Computed values

At the r2SCAN level, InAl₂P₃ (11-20) [#156] (8.0 Å thin film) shows a surface energy σ of 0.86 J/m2.

According to LDA, the (10-10) surface of Ni2Ge [P63/mmc] (13.8 Å film) (remark: doubtful: it includes the strain energy of another functional's geometry) has a surface energy σ of 2.16 J/m2.

At the PBEsol level, SrAlSnH (11-20) [#156] (8.9 Å thin film) shows a surface energy σ of 0.83 J/m2.

At the PBE level, TiN (110) (10.4 Å thin film) (remark: doubtful: it includes the strain energy of another functional's geometry) shows a surface energy σ of 2.66 J/m2.